DFT results

| Compound | Symmetry | System | Method | Length of the most stretched W–W bond at 12.5% tensile strain [angstrom] |
|---|---|---|---|---|
| W | Pm-3n | A15-type, [100] tensile loading, transverse and shear stresses relaxed | r2SCAN meta-GGA | 2.841 |